Calculated properties

With RPBE//rev-vdW-DF2, we obtain for CH3OH* → CH3* + OH* on (CH3)3CN-precovered Mo(110) (2.9 (CH3)3CN/nm²) (in-plane cell area 1.75 nm²) (remark: not checked against measurements) a reaction energy for separately adsorbed reactants and products of -1.73 eV.

With rev-vdW-DF2, we obtain for the band of the symmetric C-H stretch of CH3 bonded to C (one mode per cell) at the reacting site after the step Si-H* + Hf(NEtMe)4 → Si-NEtMe* + HfH(NEtMe)3 on Si(100)-(2×1)-H phase with all dimers doubly occupied as H–Si–Si–H (in-plane cell area of 1.2 nm²) (remark: not checked against measurements; the product may have lower forms) an integrated IR absorption intensity per cell, polarised along the surface normal of 1.7 km/mol.